## AlEt3 adsorbed on bare Si(100), with buckled dimers (p(2×2)), not dissociated, surface concentration 0.85E14 cm-2
r2SCAN+rVV10 results
remark: this method missed its lab check; counts from the monomer, though the vapour can be largely dimers; at best metastable, as a reacted form is lower in r2SCAN+rVV10
adsorption energy (negative if bound): -1.48 eV

## 1,2,4-triazole adsorbed on hydroxylated anatase TiO2(001), with 4.7 terminal OH per nm², not dissociated, surface concentration 0.78E14 cm-2
RPBE-D3//r2SCAN+rVV10 results
remark: not checked against measurements; the real surface's reconstruction is left out
adsorption energy (negative if bound): -0.88 eV

## pyridine adsorbed on GaN(0001), with OH on three in four of the top Ga atoms and H2O on the rest, not dissociated, surface concentration 0.95E14 cm-2
RPBE-D3//r2SCAN+rVV10 results
remark: not checked against measurements; the slab has an unscreened polarization field; the surface is metastable, as it has a lower form
adsorption energy (negative if bound): -0.65 eV

## adsorbed MoCl<sub>5</sub> on Si-terminated Mo<sub>3</sub>Si(110) carrying 5.2 pre-adsorbed I per nm², lateral cell area: 1.35 nm²
RPBE//rev-vdW-DF2 results
remark: the same calculation in rev-vdW-DF2 missed its lab check on clean surfaces; an adsorbed state may be short-lived
adsorption energy (negative if bound): -0.02 eV

## Cu(iPr-amd) adsorbed on Al-terminated θ-CuAl2(001) precovered with 15.9 Al per nm², 1.83 nm² cell, iPr-amd: N,N'-diisopropylacetamidinate
rev-vdW-DF2 results
remark: this method missed its lab check on clean surfaces
adsorption energy (negative if bound): -4.62 eV
change in adsorption energy from the clean surface (positive if weaker): -0.30 eV

## thiophene adsorbed on amorphous SiO2 with 4.1 F per nm², not dissociated, surface concentration 0.69E14 cm-2
r2SCAN+rVV10 results
remark: not checked against measurements; one small patch, and a learned potential made the glass; the surface is metastable, as it has a lower form
adsorption energy (negative if bound): -0.50 eV

## Ir(acac)3(ads) on Ir(111) at a precoverage of 11.2 Al nm⁻², 1.61 nm² cell, acac: acetylacetonate
rev-vdW-DF2 results
remark: this method missed its lab check on clean surfaces; the search may have missed a lower arrangement of the layer
adsorption energy (negative if bound): -0.60 eV

## Al(CH<sub>3</sub>)Cl<sub>2</sub>(ads) on Mo(111)
RPBE//rev-vdW-DF2 results
remark: the same calculation in rev-vdW-DF2 missed its lab check
adsorption energy (negative if bound): -2.43 eV
formation energy (against Al(s), CH4(g), HCl(g) and H2(g)): -3.85 eV

## AlCl3 on hydroxylated bixbyite In2O3(111) with 3.4 bridging OH per nm², not dissociated, surface concentration 0.56E14 cm-2
rev-vdW-DF2//r2SCAN+rVV10 results
remark: not checked against measurements; counts from the monomer, though the vapour can be largely dimers; at best metastable, as a reacted form is lower in r2SCAN+rVV10
adsorption energy (negative if bound): -2.82 eV

## SiI<sub>2</sub>* on Co/Si-terminated CoSi(100) precovered with 7.7 O*/nm², lateral cell area: 1.17 nm²
r2SCAN+rVV10//rev-vdW-DF2 results
remark: the same calculation in rev-vdW-DF2 missed its lab check on clean surfaces; the surface itself rearranges; the energy of spin polarization is rev-vdW-DF2's; the layer rearranges into a higher form than its reference, and a lower one may exist; the layer has a lower arrangement that the search missed; the slab's lower magnetic state isn't used
adsorption energy (negative if bound): -3.62 eV

## aniline adsorbed on bare cubic TaN(100), distorted, not dissociated, surface concentration 0.65E14 cm-2
r2SCAN+rVV10 results
remark: this method missed its lab check; the thin slab distorts; the surface is metastable, as it has a lower form
adsorption energy (negative if bound): -2.34 eV

## Ta(NtBu)(NEt2)3 adsorbed on bare monoclinic HfO2(-111), not dissociated, surface concentration 0.57E14 cm-2
rev-vdW-DF2//r2SCAN+rVV10 results
remark: not checked against measurements
adsorption energy (negative if bound): -2.12 eV

## adsorbed AlH<sub>2</sub>Br on Al/Sc-terminated Al<sub>3</sub>Sc(111)
RPBE//rev-vdW-DF2 results
remark: the same calculation in rev-vdW-DF2 missed its lab check; some starts fell apart, so it may be short-lived
adsorption energy (negative if bound): -1.12 eV
formation energy (against Al(s), HBr(g) and H2(g)): -1.33 eV

## Zr(NMe2)4 adsorbed on bare Ta(110), not dissociated, surface concentration 0.81E14 cm-2
r2SCAN+rVV10 results
remark: this method missed its lab check
adsorption energy (negative if bound): -3.69 eV

## AlCl3 on β-Si3N4(10-10) with surface coverages of 4.5 NH2/nm² and 4.5 NH/nm², not dissociated, surface concentration 0.76E14 cm-2
r2SCAN+rVV10 results
remark: not checked against measurements; counts from the monomer, though the vapour can be largely dimers
adsorption energy (negative if bound): -2.69 eV

## adsorbed Ni(PF<sub>3</sub>)<sub>4</sub> on Al/Ni-terminated NiAl(110)
optB88-vdW//rev-vdW-DF2 results
remark: the same calculation in rev-vdW-DF2 missed its lab check
adsorption energy (negative if bound): -0.63 eV
formation energy (against Ni(s), HF(g), PH3(g) and H2(g)): -8.69 eV

## bare m-ZrO<sub>2</sub>(001) with adsorbed H<sub>2</sub>O, not dissociated, surface concentration 0.93E14 cm-2
HSE06-D3//r2SCAN+rVV10 results
remark: the surface is metastable, as it has a lower form; at best metastable, as a reacted form is lower in r2SCAN+rVV10
adsorption energy (negative if bound): -1.43 eV

## C2H2 adsorbed on bare W(110), coverage 0.88 per nm², intact
rev-vdW-DF2 results
remark: the same calculation in r2SCAN+rVV10 missed its lab check
adsorption energy (negative if bound): -4.53 eV

## H adatom on freestanding monolayer MoSe<sub>2</sub>, θ = 0.66 nm⁻²
rev-vdW-DF2//r2SCAN+rVV10 results
remark: not checked against measurements
adsorption energy (negative if bound): -1.12 eV
adsorption energy (against half a free H2 molecule): 1.31 eV

## Ni(EtCp)2 adsorbed on Ni(111)
optB88-vdW//rev-vdW-DF2 results
remark: the same calculation in rev-vdW-DF2 missed its lab check
adsorption energy (negative if bound): -2.01 eV
formation energy (against Ni(s), CH4(g) and H2(g)): 13.04 eV

## MoOBr<sub>3</sub>* on the Si-terminated hexagonal MoSi<sub>2</sub>(10-11) surface
RPBE//rev-vdW-DF2 results
remark: the same calculation in rev-vdW-DF2 missed its lab check; the surface itself rearranges; some starts fell apart, so it may be short-lived
adsorption energy (negative if bound): -1.48 eV
formation energy (against Mo(s), HBr(g), H2O(g) and H2(g)): -2.40 eV

## H<sub>2</sub>O on Ge(100)-(2×1) with each dimer atom capped by a single H, not dissociated, surface concentration 0.78E14 cm-2
r2SCAN+rVV10 results
remark: not checked against measurements
adsorption energy (negative if bound): -0.26 eV

## (di-sec-butylamino)silane adsorbed on hydroxylated α-Al2O3(0001), with 15.3 bridging OH per nm², not dissociated, surface concentration 0.73E14 cm-2
r2SCAN+rVV10 results
remark: not checked against measurements
adsorption energy (negative if bound): -0.83 eV

## SiMe2(NMe2)2 adsorbed on bare α-MoO3(010), not dissociated, surface concentration 0.77E14 cm-2
RPBE-D3//r2SCAN+rVV10 results
remark: not checked against measurements; the gap nearly closes, so it's sensitive to the cell and method; at best metastable, as a reacted form is lower in r2SCAN+rVV10
adsorption energy (negative if bound): -0.97 eV

## SiH2(NEt2)2 adsorbed on bare Ru(0001), not dissociated, surface concentration 0.63E14 cm-2
rev-vdW-DF2 results
remark: the same calculation in r2SCAN+rVV10 missed its lab check; at best metastable, as a reacted form is lower in r2SCAN+rVV10
adsorption energy (negative if bound): -1.25 eV

## acetic acid adsorbed on hydroxylated hexagonal La2O3(0001), with 10.0 OH per nm², coverage 0.83 per nm², intact
ωB97M-V//r2SCAN+rVV10 results
remark: not checked against measurements; one of several forms of this termination; the surface is metastable, as it has a lower form; at best metastable, as a reacted form is lower in r2SCAN+rVV10; a bond of the surface opens
adsorption energy (negative if bound): -0.84 eV

## HfCl<sub>4</sub>/O-terminated TiN(111), the O filling every site of the would-be next N layer, not dissociated, surface concentration 1.08E14 cm-2
r2SCAN+rVV10 results
remark: not checked against measurements; an idealized termination; at best metastable, as a reacted form is lower in r2SCAN+rVV10
adsorption energy (negative if bound): -0.49 eV

## Ni(PF<sub>3</sub>)<sub>4</sub> adsorbed on Ni-terminated δ-Ni<sub>2</sub>Si(100) (axes b < a < c)
RPBE//rev-vdW-DF2 results
remark: the same calculation in rev-vdW-DF2 missed its lab check; some starts fell apart, so it may be short-lived
adsorption energy (negative if bound): 0.53 eV
formation energy (against Ni(s), HF(g), PH3(g) and H2(g)): -4.98 eV

## cyclo[C(CH2)CHCHCHCH] adsorbed on Sc/Si-terminated ScSi(010) (axes c < a < b)
optB88-vdW//rev-vdW-DF2 results
remark: the same calculation in rev-vdW-DF2 missed its lab check
adsorption energy (negative if bound): -3.20 eV
formation energy (against CH4(g) and H2(g)): 4.56 eV

## 1,2,4-triazole adsorbed on amorphous Si2N2O with 1.7 NH2, 3.4 OH and 3.4 NH per nm², not dissociated, surface concentration 0.85E14 cm-2
r2SCAN+rVV10 results
remark: not checked against measurements; one small patch, and a learned potential made the glass; the surface is metastable, as it has a lower form
adsorption energy (negative if bound): -0.86 eV

## octafluorocyclobutane adsorbed on AlN(0001), with NH2 on three in four of the top Al atoms and NH3 on the rest, coverage 1.00 per nm², intact
rev-vdW-DF2//r2SCAN+rVV10 results
remark: not checked against measurements; the slab has an unscreened polarization field
adsorption energy (negative if bound): -0.27 eV

## CH3CHCH2 adsorbed on Cu(111)
optB88-vdW//rev-vdW-DF2 results
remark: the same calculation in rev-vdW-DF2 missed its lab check
adsorption energy (negative if bound): -0.47 eV
formation energy (against CH4(g) and H2(g)): 2.33 eV